DFT results

Crystal  Symmetry  System  Method  Remark  Result  measured
monoclinic TaVO5(001) slab  P21/m  12.4 Å thin film  DFT-r2SCAN  -  E_vac − E_VBM 6.12 eV  -
SnSiO4  P-421m  (100) surface, 4.5 Å film  PBEsol+D3(BJ)  -  electron affinity (EA) 5.34 eV  -
trigonal WSiC2  P3m1  In atom occupying a W lattice site (site 1 of 2), 1/8 substitution  vdW-DF-cx  doubtful: it includes the strain energy of another functional's geometry  substitution energy E_sub 1.75 eV  -
TaN  P-62m  (10-10) surface, 7.5 Å film  DFT-PBEsol  -  electron work function 4.38 eV  TaN (phase not stated): work function = 4.3 eV (film, approximate, gate metal)